Compound	Case	Functional	Remark	Result
gaseous GeH2(tBu)	name: (tert-butyl)dihydridogermanium	ωB97X-D3(BJ)	-	zero-point vibrational energy 3.706 eV
gas-phase reaction SiH4 → SiH2 + H2	-	PBE0-D3(BJ)	the same calculation in ωB97M-V missed its lab check; the saddle lies below the separated products	ΔH‡ (298 K), one step 222.5 kJ/mol; entropy change from reactants to transition state at 298 K and 1 bar, one step 21 J/(mol K)
gallium mononitride (GaN)	pair made of a vacancy on the Ga sublattice and a F interstitial (V(Ga)–F(i)), charge +1, spin 3/2, about C3v symmetry, nucleus: N with 3 Ga at 1.92 to 1.93 Å, with the most spin, mean of 3 alike	PBEsol on HSE06 geometries	a state with opposed spins is lower; the ground state is unsure	¹⁴N Fermi contact hyperfine constant 8.47 MHz; axial part b of the ¹⁴N hyperfine interaction (A∥ = a_iso + 2b) 11.5 MHz; C_Q(¹⁴N) 3.37 MHz; net unpaired spin inside the atomic Voronoi polyhedron 0.753 electrons
clean C54-TiSi2(001)	full inhibitor layer of ethanol (bound by EtOH → C2H5O* + H*), grafting density 5.1 molecules/nm², 1.57 nm² simulation cell	r²SCAN+rVV10	the slab has a lower form	largest pinhole diameter after desorption of the least strongly bound molecule 1.5 angstrom; fractional surface coverage by the molecules' van der Waals spheres 0.94; D_max of the openings in the layer 0.9 angstrom; mean height of the topmost atoms of the molecules above the surface 4.8 angstrom